Calculations on Y₄AsBi₃ (space group Cmmm) with r²SCAN yield a ΔEf of -1.3 eV atom⁻¹.
Calculations on L21 MnCo₂Si with SCAN yield a magnetization M of 1.2 μB/atom. In the lab, MnCo2Si (Fm-3m) shows a saturation moment per atom of 1.2 μB (L21, polycrystal, bulk sample).